- gaseous Al(N(CH3)2)2(CH3), 10 Pa in 100 Pa of N2: unimolecular rate theory on ωB97M-V//PBE0-D3(BJ) (remark: this method missed its lab check on main-group rates) log10 of the total one-step unimolecular decomposition rate in s⁻¹ (300 °C) -2.9, log10 of the total one-step unimolecular decomposition rate in s⁻¹ (400 °C) -0.4